Simulation summary

Q: What does r2SCAN give for RuAl (CsCl prototype), Σ3 (112)[1-10] symmetric tilt grain boundary, Al on Ru site (antisite atoms at a planar density of 1 per 0.87 nm²) (remark: not checked against measurements; the host has moments that may be an artifact)?
A: The Rice-Wang change in the work of separation per antisite atom (negative if embrittling) (antisite atom at its most stable site on either fracture surface) is -1.34 eV, the change in the work of separation per area (antisite atom at its most stable site on either fracture surface) is -0.25 J/m² and the free-surface segregation energy from a substitutional site in bulk RuAl (negative if bound) (antisite atom at its most stable site on either fracture surface) is -1.98 eV.